Task: estimate the ωB97M-V//r²SCAN+rVV10 with a CCSD(T) cluster correction result for the reaction Si-H* + InMe3 → Si-InMe2* + CH4 (ligand exchange on a hydrogen-ended surface) on H-saturated Si(100)-(2×1) dimer surface, one H per dimer atom (1.18 nm² cell) (remark: not checked against measurements).
Answer: E_a (relative to the adsorbed state) 1.32 eV, TS energy vs. separated reactants 0.78 eV, E_a,rev (from adsorbed products) 2.20 eV and overall energy barrier including desorption (largest rise from any state to a later one) 1.32 eV

Task: estimate the HSE06-D3(BJ)//r²SCAN+rVV10 result for the etch step (*O)SiF3 + SF4(g) → *OSF3 + SiF4(g) (SF4 breaking the last Si-O back bond; once the site has reacted with 2 HF) on amorphous SiO2 with 4.1 OH per nm² (at the Si that starts bonded to F at 1.56, F at 1.57, F at 1.57 and O at 1.60 Å, whose 1.60 Å bond breaks, 1.45 nm² cell) (remark: r2SCAN+rVV10 missed its lab check on barriers; one patch of a glass that a learned potential made; one site of one small amorphous model; the surface is metastable, as it has a lower form).
Answer: forward barrier from the adsorbed state 0.67 eV, E_TS (relative to separated reactants) 0.25 eV and reverse activation barrier measured from an intermediate state 0.15 eV

Q: What does optB88-vdW//r²SCAN+rVV10 give for the reaction Si-H* + GeH4 → Si-GeH3* + H2 on 2×1 reconstruction of the Si0.5Ge0.5 (100) surface terminated with one hydrogen per dimerized atom (1.22 nm² cell) (remark: r2SCAN+rVV10 missed its lab check on barriers; one random arrangement of the alloy; other bonds change too)?
A: The activation energy E_a referenced to the adsorbed state is 2.12 eV and the apparent activation energy relative to the separated reactants is 1.85 eV.